Relaxed structures from a DFT study of interstitial H near the interface of GeO2 on Ge(001)

They can include metastable forms and reference structures, such as a clean host or a free molecule. Learned potentials proposed many of the starting structures, and made any amorphous part.

A periodic cell (Ge248H13O126, net moment 1 μB), relaxed in HSE06:
387
Lattice="11.3532 11.3532 0 -11.3532 11.3532 0 0.4811 -0.3806 28.5721" pbc="T T T"
O 1.407 12.251 0.048
O -3.146 13.339 0.003
H -7.011 9.306 0.068
O 5 16.225 0.141
O -6.375 16.249 0.158
O -5.523 11.892 0.57
O 5.789 11.866 0.584
O -2.769 8.241 0.82
O -8.186 14.167 0.828
O 3.139 14.239 0.82
O -2.768 19.579 0.805
H -0.201 5.409 1.006
Ge 3.891 8.695 1.038
H -0.205 16.82 1.027
Ge 1.928 7.229 1.244
H 3.417 10.163 1.207
Ge -1.579 9.476 1.321
Ge -4.122 12.688 1.324
Ge 7.164 12.707 1.335
Ge 2.021 18.791 1.294
Ge -1.598 20.833 1.312
Ge -9.382 13.001 1.445
Ge -1.182 4.352 1.52
Ge -7.49 9.174 1.498
Ge 1.999 13.053 1.495
Ge -7.074 15.366 1.521
Ge 4.264 15.417 1.525
Ge -1.173 15.748 1.534
Ge -3.9 18.459 1.65
Ge -3.897 7.122 1.666
Ge 0.233 8.397 2.636
Ge 8.584 11.194 2.649
Ge 0.157 2.732 2.748
Ge 5.661 8.35 2.748
Ge -8.301 11.178 2.719
Ge -2.73 11.184 2.676
Ge 0.186 19.757 2.664
Ge 2.901 5.56 2.781
Ge -5.43 14.123 2.821
Ge 0.165 14.132 2.75
Ge 5.901 14.177 2.846
Ge 2.929 17.014 2.773
Ge -5.615 8.367 2.868
Ge 3.105 11.398 2.912
Ge -2.596 5.608 3.026
Ge -2.623 16.953 3.031
Ge 1.574 9.884 4.122
Ge 7.105 9.876 4.112
Ge -1.267 12.626 4.089
Ge 10.054 12.607 4.088
Ge 1.516 4.151 4.22
Ge 4.374 6.911 4.232
Ge -9.84 9.885 4.153
Ge -4.161 9.865 4.183
Ge -6.858 12.605 4.161
Ge 1.527 15.577 4.204
Ge -4.085 4.192 4.317
Ge -1.114 7.061 4.259
Ge 4.513 12.775 4.316
Ge -4.099 15.514 4.311
Ge 4.397 18.28 4.289
Ge -1.161 18.416 4.27
Ge 8.617 8.477 5.537
Ge -8.339 14.06 5.546
Ge -2.645 2.697 5.603
Ge -8.397 8.436 5.591
Ge 2.974 8.424 5.576
Ge -2.664 8.462 5.573
Ge 0.136 11.258 5.575
Ge -2.638 14.045 5.604
Ge 2.998 14.189 5.627
Ge 0.098 22.61 5.595
Ge -5.535 5.566 5.721
Ge 0.198 5.586 5.693
Ge -5.496 11.258 5.671
Ge 5.855 11.278 5.681
Ge -5.557 16.908 5.682
Ge 0.182 16.963 5.697
Ge -1.254 4.144 7.037
Ge -4.073 7.038 7.015
Ge -6.954 9.829 7.026
Ge 4.399 9.833 7.019
Ge -1.278 9.863 7.037
Ge 10.028 9.854 7.025
Ge -9.793 12.678 6.975
Ge 1.567 12.701 6.972
Ge -1.256 15.5 7.035
Ge -4.102 18.381 6.995
Ge 1.611 7.011 7.07
Ge -4.063 12.67 7.061
Ge 7.299 12.672 7.072
Ge -6.966 15.465 7.052
Ge 4.398 15.53 7.126
Ge 1.599 18.376 7.084
Ge 0.181 2.736 8.447
Ge -2.685 5.588 8.421
Ge -5.507 8.428 8.449
Ge 0.143 8.419 8.444
Ge 5.838 8.424 8.442
Ge -8.383 11.264 8.408
Ge 2.973 11.273 8.4
Ge -2.697 16.946 8.407
Ge 0.117 19.779 8.44
Ge 3.008 5.569 8.484
Ge -2.67 11.261 8.5
Ge 8.681 11.264 8.512
Ge -5.512 14.078 8.457
Ge 0.175 14.091 8.45
Ge 5.845 14.081 8.47
Ge 3.001 16.967 8.529
Ge -4.095 4.188 9.847
Ge -9.784 9.842 9.829
Ge 1.581 9.844 9.828
Ge -6.965 12.664 9.842
Ge 4.39 12.664 9.845
Ge -4.102 15.541 9.836
Ge -1.224 1.33 9.894
Ge 1.577 4.148 9.895
Ge -6.902 7.023 9.907
Ge -1.278 6.99 9.86
Ge 4.446 6.995 9.879
Ge -4.111 9.841 9.899
Ge 7.235 9.836 9.896
Ge -1.231 12.683 9.891
Ge 1.574 15.504 9.899
Ge -1.291 18.341 9.857
Ge -2.661 14.154 11.247
Ge 0.194 -0.119 11.288
Ge 3.015 2.725 11.309
Ge -2.656 2.799 11.253
Ge -5.509 5.561 11.306
Ge 0.14 5.577 11.284
Ge 5.842 5.559 11.3
Ge -2.689 8.402 11.303
Ge 3.011 8.446 11.257
Ge 8.658 8.401 11.303
Ge -8.348 8.461 11.271
Ge 0.193 11.232 11.282
Ge 5.771 11.25 11.282
Ge -5.58 11.254 11.282
Ge 3.014 14.078 11.31
Ge 0.132 16.93 11.283
Ge 1.59 7.014 12.635
Ge -4.153 12.755 12.574
Ge 7.2 12.751 12.572
Ge 1.588 18.364 12.634
Ge 1.627 1.262 12.722
Ge -1.254 4.172 12.744
Ge 4.422 4.157 12.738
Ge -4.118 6.981 12.727
Ge 7.23 6.979 12.725
Ge -1.22 9.81 12.689
Ge 10.13 9.809 12.688
Ge 1.625 12.613 12.718
Ge -1.259 15.523 12.741
Ge 4.422 15.509 12.739
Ge 4.374 9.846 12.761
Ge -6.98 9.857 12.769
Ge -2.727 11.325 13.887
Ge 8.621 11.322 13.887
Ge 0.216 2.695 14.082
Ge 2.963 5.611 14.09
Ge -5.579 8.381 14.141
Ge 0.235 8.386 14.129
Ge 5.772 8.378 14.142
Ge 0.215 14.047 14.08
Ge -5.503 14.075 14.144
Ge 5.852 14.073 14.143
Ge 2.962 16.961 14.09
Ge 0.233 19.736 14.123
Ge -2.683 5.608 14.162
Ge -2.686 16.959 14.158
Ge -8.364 11.25 14.284
Ge 2.988 11.243 14.277
Ge -4.052 9.875 15.308
Ge 7.298 9.872 15.309
Ge -1.292 12.615 15.369
Ge 10.058 12.614 15.364
Ge 1.616 4.131 15.493
Ge 1.615 15.48 15.494
Ge -1.183 18.325 15.549
Ge -4.1 4.168 15.56
Ge -1.182 6.975 15.556
Ge 4.269 7.036 15.614
Ge 4.518 12.623 15.646
Ge -4.102 15.524 15.559
Ge 4.272 18.387 15.611
Ge 1.549 9.783 15.722
Ge -6.835 12.628 15.652
Ge 1.55 21.132 15.715
Ge -2.193 8.959 16.561
Ge 9.157 8.951 16.554
Ge -0.467 10.784 16.725
Ge 10.883 10.776 16.707
Ge -2.415 2.886 16.784
Ge -2.415 14.244 16.78
Ge 3.33 3.048 16.911
Ge -0.016 5.273 16.89
Ge 5.636 5.465 16.875
Ge -5.332 11.138 16.905
Ge 6.018 11.135 16.906
Ge 3.331 14.394 16.911
Ge -0.016 16.626 16.886
Ge 5.635 16.815 16.875
O -1.264 4.099 17.303
Ge 2.945 8.402 17.276
O -1.27 15.46 17.306
Ge 2.946 19.753 17.269
O 4.486 4.264 17.503
O 4.483 15.614 17.502
H -4.439 11.983 17.812
H 6.913 11.984 17.807
H 0.579 5.634 18.231
O -4.957 6.405 18.175
O 6.397 6.409 18.173
O -2.933 8.807 18.172
O 8.426 8.795 18.168
H 0.581 16.99 18.225
O 10.827 11.491 18.339
O -2.894 13.511 18.321
O 8.454 13.509 18.325
O 2.551 2.456 18.382
Ge -6.654 9.718 18.385
Ge 4.701 9.717 18.395
O -0.518 11.499 18.359
O 2.565 13.792 18.386
O 2.094 18.77 18.549
O 2.088 7.422 18.555
O -0.673 7.482 19.341
O -7.39 11.06 19.268
O 3.967 11.055 19.284
O -0.667 18.824 19.343
O -5.84 8.714 19.604
O 5.522 8.716 19.611
O -4.596 15.247 19.57
O 6.747 15.242 19.573
Ge -4.988 7.201 19.731
Ge 6.37 7.199 19.733
Ge -2.15 8.385 19.665
O 1.11 9.705 19.676
Ge -2.144 19.728 19.661
O 1.111 21.052 19.657
Ge 0.963 7.974 19.788
Ge -3.098 14.358 19.822
Ge 8.246 14.356 19.826
Ge 0.97 19.322 19.782
Ge -0.257 10.769 19.911
Ge 11.096 10.762 19.888
Ge 2.626 2.95 20.049
Ge 2.631 14.288 20.053
O -1.713 3.974 20.177
O -1.702 15.32 20.189
O 3.864 4.148 20.279
O 3.861 15.495 20.291
O 1.129 3.732 20.436
O 7.967 7.45 20.435
O -3.392 7.457 20.436
O 1.131 15.069 20.43
O -1.626 9.834 20.497
O 9.732 9.828 20.487
Ge -5.836 15.749 20.712
Ge 5.515 15.748 20.72
O -5.706 6.12 20.917
O 5.647 6.12 20.914
Ge -7.368 11.572 20.919
Ge 3.987 11.56 20.937
O 0.199 0.673 20.953
O 0.202 12.022 20.991
O -8.453 12.918 21.062
O 2.901 12.908 21.076
O -3.312 13.249 21.146
O 8.032 13.253 21.156
Ge -0.379 3.86 21.288
O -5.745 12.043 21.344
Ge -0.366 15.209 21.298
O 5.608 12.039 21.361
O 1.262 18.902 21.448
O 1.246 7.548 21.454
O -7.836 10.234 21.917
O 3.524 10.212 21.926
O -0.431 5.378 22.092
Ge -4.768 13.258 22.108
Ge 6.578 13.259 22.124
O -0.413 16.734 22.089
O -5.461 14.863 22.17
O 5.887 14.865 22.18
O -0.641 2.692 22.544
Ge -0.073 1.053 22.628
O -5.676 8.399 22.574
O 5.685 8.374 22.605
O -0.607 14.061 22.577
Ge -0.066 12.412 22.666
Ge 0.441 6.698 22.763
Ge 0.454 18.058 22.759
Ge -6.917 9.492 23.19
Ge 4.439 9.472 23.204
O 10.111 11.301 23.233
O -1.256 11.323 23.262
O 3.396 2.876 23.645
O -0.893 7.509 23.601
O -0.884 18.87 23.586
O 1.332 0.959 23.657
O -3.652 6.411 23.669
O 1.317 12.303 23.723
O -4.359 12.876 23.739
O 3.469 14.109 23.728
O -3.632 17.753 23.72
O 1.731 6.239 23.847
Ge -5.237 7.161 23.752
Ge 6.134 7.154 23.801
O 6.984 12.874 23.757
O 1.732 17.604 23.86
O 4.693 6.128 24.011
O 4.678 17.488 23.961
H 3.935 3.54 24.082
O -8.102 8.616 24.12
O 3.259 8.598 24.146
O -6.287 10.807 24.149
H 3.951 14.849 24.106
O 5.064 10.795 24.152
Ge 3.198 18.281 24.549
Ge 2.098 2.216 24.591
Ge -2.124 6.692 24.57
Ge 3.19 6.907 24.561
O -3.402 10.365 24.628
O 7.956 10.361 24.608
Ge -4.764 11.455 24.649
Ge -2.082 18.047 24.589
Ge 6.587 11.44 24.654
Ge 2.128 13.528 24.666
O 0.921 3.465 24.865
Ge -1.795 11.052 24.904
Ge 9.558 11.061 24.876
O 1.033 14.855 24.934
O -1.366 5.196 25.066
O -1.279 16.579 25.108
O -5.308 8.213 25.156
O 6.086 8.226 25.191
O -0.843 9.763 25.567
O 10.506 9.788 25.571
H 9.541 12.33 25.702
H -1.804 12.305 25.755
Ge -0.194 4.237 25.935
O -2.621 7.604 25.989
O -8.563 12.865 26.027
Ge -0.093 15.64 25.99
O -2.555 18.983 25.998
O 2.766 12.799 26.116
O 3.023 6.635 26.28
O -4.917 12.023 26.293
O 6.446 11.974 26.31
O 3.08 18.041 26.276
Ge -4.25 8.005 26.508
Ge 7.165 7.986 26.523
O 1.72 10.116 26.544
O -9.637 10.186 26.496
O -1.056 2.96 26.771
O -0.959 14.352 26.808
O 0.423 7.686 26.949
Ge 0.175 9.404 26.906
O 0.482 19.09 26.939
Ge 0.191 20.799 26.899
Ge 2.697 11.41 27.148
Ge -8.684 11.503 27.087
O 0.767 5.035 27.158
O 6.507 6.523 27.194
O 0.857 16.461 27.213
O -4.947 6.616 27.284
Ge 1.663 6.527 27.404
O 4.247 10.647 27.433
Ge 1.746 17.971 27.431
O -4.444 9.446 27.47
O 6.955 9.4 27.527
O -7.138 10.786 27.465
Ge -5.4 10.928 27.549
Ge 5.972 10.87 27.561
O -3.254 4.351 27.678
O -3.281 15.586 27.694
Ge -2.031 3.21 28.213
H 4.912 8.029 28.22
Ge -1.976 14.546 28.23
Ge -4.407 5.43 28.447
O -0.553 9.901 28.416
Ge -4.384 16.732 28.432
O -0.533 21.264 28.423
O -9.556 11.996 28.514
O 8.556 13.015 28.558

A periodic cell (Ge248H13O126, charge -1), relaxed in HSE06:
387
Lattice="11.3532 11.3532 0 -11.3532 11.3532 0 0.4811 -0.3806 28.5721" pbc="T T T"
O -3.101 13.296 0.017
O 8.077 13.417 0.001
H -7.008 9.31 0.078
O 1.418 12.282 0.076
O -6.327 16.182 0.122
H 3.737 9.783 0.247
O 5.013 16.212 0.155
O -5.503 11.891 0.58
O 5.791 11.886 0.559
O -2.761 8.249 0.834
O -8.181 14.163 0.833
O -2.757 19.569 0.796
Ge 4.01 8.466 0.924
O 3.152 14.219 0.858
H -0.193 5.419 1.023
H -0.154 16.766 1.043
Ge 1.901 7.273 1.286
Ge -1.566 9.478 1.35
Ge -4.1 12.681 1.342
Ge 7.153 12.722 1.34
Ge 2.028 18.781 1.309
Ge -1.6 20.831 1.306
Ge -1.176 4.363 1.531
Ge -7.486 9.171 1.508
Ge -9.378 13.004 1.457
Ge -7.062 15.368 1.508
Ge 4.278 15.396 1.542
Ge 2.129 12.925 1.571
Ge -1.101 15.68 1.562
Ge -3.885 18.441 1.648
Ge -3.888 7.128 1.678
Ge 8.577 11.196 2.639
Ge 0.241 8.446 2.696
Ge 5.674 8.359 2.736
Ge 3.393 11.115 2.695
Ge -8.297 11.178 2.727
Ge -2.717 11.187 2.704
Ge 0.186 19.756 2.663
Ge 0.16 2.737 2.756
Ge 2.902 5.57 2.764
Ge -5.422 14.127 2.822
Ge 0.244 14.051 2.758
Ge 2.933 16.994 2.783
Ge -5.611 8.367 2.881
Ge 5.88 14.146 2.888
Ge -2.595 5.609 3.042
Ge -2.591 16.918 3.002
Ge 7.093 9.893 4.111
Ge 1.634 9.988 4.087
Ge -1.25 12.628 4.115
Ge 10.049 12.607 4.085
Ge 1.529 4.157 4.217
Ge 4.364 6.932 4.225
Ge -9.839 9.883 4.155
Ge -4.156 9.864 4.197
Ge -6.85 12.607 4.164
Ge 1.526 15.56 4.216
Ge -4.09 4.183 4.319
Ge -1.113 7.069 4.269
Ge 4.408 12.709 4.258
Ge -4.09 15.521 4.309
Ge 4.396 18.273 4.292
Ge -1.168 18.409 4.26
Ge 8.608 8.479 5.522
Ge -8.335 14.062 5.546
Ge -2.646 2.696 5.607
Ge -8.397 8.432 5.594
Ge -2.663 8.461 5.59
Ge 2.947 8.452 5.554
Ge 0.144 11.24 5.585
Ge -2.639 14.047 5.606
Ge 3.009 14.175 5.623
Ge 0.095 22.61 5.593
Ge -5.536 5.56 5.727
Ge 0.204 5.589 5.694
Ge -5.494 11.259 5.679
Ge 5.821 11.308 5.661
Ge -5.561 16.921 5.666
Ge 0.181 16.962 5.69
Ge -1.25 4.144 7.033
Ge -4.077 7.035 7.02
Ge -6.955 9.829 7.028
Ge 4.398 9.831 7.004
Ge 10.024 9.849 7.017
Ge -1.275 9.867 7.047
Ge -9.793 12.678 6.972
Ge 1.561 12.705 6.973
Ge -6.96 15.473 7.046
Ge -1.256 15.503 7.036
Ge -4.106 18.385 6.99
Ge 1.618 7.023 7.063
Ge -4.062 12.675 7.065
Ge 7.288 12.666 7.063
Ge 4.393 15.518 7.124
Ge 1.595 18.373 7.082
Ge 0.181 2.736 8.446
Ge -2.683 5.587 8.421
Ge 0.143 8.418 8.446
Ge 5.833 8.429 8.435
Ge -8.385 11.264 8.408
Ge 2.974 11.273 8.391
Ge -2.699 16.949 8.402
Ge 0.115 19.78 8.436
Ge 3.008 5.574 8.478
Ge -5.509 8.427 8.454
Ge -2.672 11.261 8.505
Ge 8.676 11.263 8.503
Ge -5.513 14.082 8.455
Ge 0.175 14.092 8.451
Ge 5.846 14.08 8.47
Ge 3.002 16.962 8.525
Ge -4.095 4.187 9.846
Ge -9.788 9.843 9.828
Ge 1.583 9.848 9.824
Ge -6.967 12.668 9.841
Ge 4.387 12.662 9.841
Ge -4.103 15.546 9.835
Ge -1.227 1.328 9.889
Ge 1.579 4.151 9.891
Ge -6.908 7.021 9.906
Ge -1.278 6.989 9.861
Ge 4.446 6.998 9.875
Ge -4.115 9.843 9.902
Ge 7.233 9.836 9.892
Ge -1.233 12.687 9.892
Ge 1.571 15.506 9.9
Ge -1.294 18.343 9.855
Ge -2.663 14.157 11.247
Ge 0.191 -0.118 11.287
Ge 3.014 2.727 11.308
Ge -2.656 2.799 11.252
Ge -5.511 5.562 11.304
Ge 0.14 5.576 11.283
Ge 5.84 5.562 11.298
Ge -2.691 8.402 11.303
Ge 3.01 8.448 11.254
Ge 8.656 8.404 11.301
Ge -8.351 8.462 11.271
Ge 0.193 11.234 11.279
Ge -5.584 11.256 11.283
Ge 5.77 11.251 11.28
Ge 3.014 14.079 11.307
Ge 0.13 16.933 11.282
Ge 1.59 7.016 12.633
Ge -4.156 12.758 12.573
Ge 7.198 12.753 12.571
Ge 1.584 18.366 12.635
Ge 1.625 1.264 12.72
Ge -1.254 4.171 12.742
Ge 4.421 4.159 12.737
Ge -4.12 6.982 12.726
Ge 7.229 6.982 12.724
Ge -1.221 9.812 12.686
Ge 10.127 9.81 12.687
Ge 1.624 12.615 12.717
Ge -1.26 15.527 12.741
Ge 4.42 15.51 12.738
Ge 4.373 9.847 12.759
Ge -6.984 9.86 12.768
Ge -2.73 11.327 13.885
Ge 8.62 11.325 13.887
Ge 0.216 2.696 14.081
Ge 2.962 5.613 14.088
Ge -5.581 8.383 14.14
Ge 0.233 8.387 14.126
Ge 5.771 8.381 14.141
Ge 0.214 14.05 14.079
Ge -5.504 14.077 14.144
Ge 5.849 14.075 14.142
Ge 2.96 16.963 14.09
Ge 0.23 19.739 14.125
Ge -2.684 5.609 14.159
Ge -2.688 16.963 14.158
Ge 2.986 11.245 14.277
Ge -8.366 11.252 14.284
Ge -4.053 9.877 15.308
Ge 7.295 9.876 15.31
Ge -1.294 12.618 15.366
Ge 10.058 12.616 15.364
Ge 1.616 4.133 15.491
Ge 1.614 15.483 15.495
Ge -4.102 4.17 15.559
Ge -1.184 6.977 15.552
Ge 4.268 7.038 15.613
Ge 4.514 12.627 15.647
Ge -4.103 15.526 15.559
Ge -1.187 18.328 15.551
Ge 4.27 18.389 15.612
Ge 1.548 9.783 15.721
Ge -6.836 12.63 15.651
Ge 1.548 21.135 15.715
Ge -2.194 8.96 16.558
Ge 9.154 8.956 16.556
Ge -0.468 10.786 16.721
Ge 10.882 10.778 16.708
Ge -2.414 2.889 16.781
Ge -2.415 14.246 16.779
Ge 3.331 3.05 16.908
Ge -0.016 5.276 16.886
Ge 5.635 5.469 16.873
Ge -5.333 11.139 16.905
Ge 6.014 11.139 16.906
Ge 3.328 14.397 16.916
Ge -0.018 16.63 16.886
Ge 5.634 16.817 16.877
O -1.265 4.103 17.304
Ge 2.943 8.4 17.277
O -1.27 15.461 17.308
Ge 2.944 19.757 17.268
O 4.486 4.267 17.503
O 4.482 15.617 17.506
H -4.441 11.984 17.814
H 6.907 11.986 17.811
H 0.578 5.639 18.226
O -4.957 6.404 18.179
O 6.397 6.417 18.171
O -2.932 8.806 18.171
O 8.421 8.808 18.171
H 0.577 16.994 18.227
O 10.83 11.492 18.341
O -2.895 13.516 18.323
O 8.457 13.511 18.323
O 2.555 2.454 18.38
Ge -6.655 9.719 18.387
Ge 4.695 9.721 18.393
O -0.522 11.505 18.356
O 2.563 13.801 18.395
O 2.092 7.417 18.561
O 2.089 18.777 18.551
O -0.672 7.479 19.344
O -7.391 11.061 19.273
O 3.958 11.054 19.288
O -0.672 18.836 19.342
O -5.842 8.713 19.605
O 5.522 8.724 19.61
O 6.748 15.241 19.575
O -4.596 15.256 19.567
Ge -4.987 7.201 19.734
Ge 6.369 7.208 19.73
Ge -2.148 8.386 19.663
O 1.109 9.704 19.654
Ge -2.148 19.741 19.663
O 1.111 21.058 19.678
Ge 0.964 7.975 19.788
Ge -3.098 14.367 19.822
Ge 8.249 14.358 19.824
Ge 0.966 19.326 19.785
Ge -0.252 10.77 19.903
Ge 11.096 10.771 19.894
Ge 2.626 2.954 20.045
Ge 2.634 14.292 20.063
O -1.714 3.981 20.177
O -1.703 15.331 20.189
O 3.862 4.154 20.275
O 3.863 15.5 20.298
O 1.129 3.74 20.425
O -3.392 7.461 20.437
O 7.965 7.458 20.436
O 1.131 15.065 20.45
O -1.622 9.836 20.492
O 9.729 9.839 20.49
Ge 5.519 15.747 20.727
Ge -5.838 15.758 20.707
O 0.2 0.692 20.948
O -5.7 6.12 20.923
O 5.642 6.128 20.908
Ge -7.369 11.578 20.922
Ge 3.992 11.56 20.942
O 0.221 12.015 20.986
O -8.453 12.926 21.063
O 2.913 12.913 21.084
O -3.319 13.258 21.145
O 8.042 13.252 21.152
Ge -0.375 3.876 21.283
O 5.617 12.038 21.348
O -5.747 12.053 21.344
Ge -0.373 15.205 21.306
O 1.257 18.888 21.446
O 1.242 7.573 21.462
O -7.836 10.242 21.923
O 3.524 10.216 21.935
O -0.427 5.401 22.071
Ge -4.774 13.27 22.11
Ge 6.589 13.251 22.122
O -0.413 16.719 22.117
O -5.465 14.876 22.166
O 5.897 14.858 22.182
O -0.624 2.714 22.547
Ge -0.062 1.073 22.626
O -5.676 8.409 22.581
O 5.675 8.37 22.611
O -0.649 14.037 22.558
Ge -0.058 12.406 22.66
Ge 0.438 6.714 22.768
Ge 0.45 18.056 22.766
Ge -6.916 9.502 23.198
Ge 4.435 9.471 23.215
O 10.119 11.32 23.22
O -1.213 11.284 23.261
O -0.9 7.518 23.603
O -0.89 18.873 23.58
O 1.339 0.974 23.657
O 3.406 2.879 23.665
O -3.654 6.416 23.666
O 1.334 12.346 23.706
O -4.37 12.894 23.742
O 7.002 12.856 23.749
O 3.449 14.177 23.721
O -3.639 17.764 23.729
O 1.726 6.247 23.849
Ge -5.237 7.169 23.759
Ge 6.121 7.151 23.81
O 1.733 17.621 23.866
O 4.678 6.127 24.011
O 4.676 17.498 23.965
H 3.932 3.56 24.095
O -8.1 8.627 24.128
O 5.083 10.798 24.141
H 3.947 14.898 24.116
O 3.253 8.603 24.157
O -6.289 10.82 24.154
Ge 2.104 2.222 24.607
Ge -2.126 6.691 24.573
Ge 3.182 6.91 24.578
O 7.986 10.325 24.56
O -3.404 10.38 24.598
Ge 6.621 11.409 24.637
Ge -2.093 18.077 24.601
Ge 3.198 18.293 24.559
Ge -4.765 11.468 24.652
Ge 2.101 13.598 24.652
O 0.938 3.478 24.89
Ge 9.575 11.046 24.86
Ge -1.797 11.059 24.896
O 0.978 14.911 24.868
O -1.36 5.191 25.042
O -5.302 8.216 25.165
O 6.056 8.221 25.201
O -1.316 16.612 25.159
O 10.577 9.805 25.534
O -0.902 9.767 25.619
H -1.812 12.338 25.708
H 9.523 12.305 25.701
Ge -0.195 4.25 25.945
O -2.627 7.583 26.001
O -8.564 12.852 26.034
Ge -0.109 15.656 25.995
O -2.559 19.081 25.966
O 2.696 12.923 26.139
O 3.021 6.627 26.293
O 6.552 11.921 26.301
O -4.9 12.026 26.298
O 3.082 18.049 26.283
Ge -4.25 7.999 26.522
Ge 7.146 7.963 26.524
O -9.602 10.155 26.533
O 1.673 10.236 26.498
O -1.056 2.971 26.776
O -0.929 14.336 26.804
O 0.468 7.739 26.921
Ge 0.181 9.449 26.922
O 0.479 19.081 26.943
Ge 0.205 20.793 26.9
O 6.631 6.395 27.068
Ge -8.671 11.495 27.105
Ge 2.659 11.508 27.143
O 0.736 5.076 27.168
O 0.87 16.456 27.209
O -4.957 6.621 27.304
O 4.24 10.778 27.311
Ge 1.66 6.552 27.432
Ge 1.75 17.969 27.444
O -4.428 9.451 27.47
O -7.117 10.796 27.474
O 6.836 9.324 27.578
Ge -5.38 10.934 27.56
Ge 5.963 10.871 27.551
O -3.241 4.375 27.682
O -3.224 15.535 27.737
Ge -2.026 3.225 28.224
Ge -1.914 14.5 28.258
Ge -4.343 16.695 28.417
O -0.552 21.264 28.405
Ge -4.406 5.432 28.465
H 5.041 7.091 28.472
O -0.524 9.908 28.452
O -9.551 11.993 28.524
